PBEsol run on NiZn2Si (I-4m2, #119) (remark: without LO-TO splitting) finished: highest optical phonon frequency at Γ = 267 cm⁻¹
MACE-MPA-0 (machine-learned potential) run on CsNa2Bi (Pmmn, #59), -1% [010] uniaxial strain (remark: without LO-TO splitting) finished: highest optical phonon frequency at Γ = 170 cm⁻¹